Calculations on an O atom (neighbours In at 2.09 Å (which has 5 O), In at 2.11 Å (6 O), In at 2.17 Å (6 O), In at 2.40 Å (7 O); 3.95 Å from the defect) at interstitial H (charge -1; as H on metal; nearest metals In at 1.8 Å, In at 1.9 Å, Zn at 2.2 Å, Zn at 3.5 Å and In at 3.5 Å) in amorphous In-Zn mixed oxide with a molar In-to-Zn ratio of 5:1 with r2SCAN ΔSCF (remark: not checked against measurements; a learned potential made the glass; usually not the lowest form at this charge; without the cell's charged background, about 0.2 eV higher per unit of positive charge) yield a core-level O 1s binding-energy shift (relative to its element's mean in the defect-free film) of -0.46 eV.